Simulation summary

MgSnVF6 (P-31c) by r2SCAN+U shifted to the HSE06 gap -> onset of direct absorption at 1 per μm 3.36 eV, calculated onset above band gap 0.27 eV, onset of direct absorption at 10 per μm 5.84 eV, direct absorption at 589 nm 0.00 per μm, efficiency of an ideal solar cell 0.5 μm thick by direct absorption 1.8 %
RbKZrO3 (C2/c) by r2SCAN shifted to the HSE06 gap -> onset of direct absorption at 1 per μm 5.36 eV, calculated onset above band gap 0.40 eV, onset of direct absorption at 10 per μm 6.32 eV, direct absorption at 589 nm 0.00 per μm, efficiency of an ideal solar cell 0.5 μm thick by direct absorption 0.0 %
Mn(N2H4)(SO4) (Pccn) by r2SCAN shifted to the HSE06 gap -> onset of direct absorption at 1 per μm 5.38 eV, calculated onset above band gap 0.12 eV, onset of direct absorption at 10 per μm 5.49 eV, direct absorption at 589 nm 0.00 per μm, efficiency of an ideal solar cell 0.5 μm thick by direct absorption 0.0 %
C5H12O4 (I-4) by r2SCAN+rVV10 shifted to the HSE06 gap -> onset of direct absorption at 1 per μm 7.35 eV, calculated onset above band gap 0.42 eV, onset of direct absorption at 10 per μm 8.74 eV, direct absorption at 589 nm 0.00 per μm, efficiency of an ideal solar cell 0.5 μm thick by direct absorption 0.0 %